CoRh<sub>2</sub>Ge [I4/mmm, No. 139] / DFT (PBEsol) / magnetic moment 0.54 μB/atom
U3BN3 [P2/m] / r2SCAN meta-GGA / density 13.55 g/cm³ / energy above competing phases 242 meV/atom / cohesive energy 6.43 eV/atom / states at Fermi level 0.56 per eV per atom